DFT results

Ga2S5 [I4/m] was studied in DFT (PBEsol), where its minimum optical phonon frequency ω$_{min}$ at the Γ point (imaginary modes negative) equals 93.65 1/cm.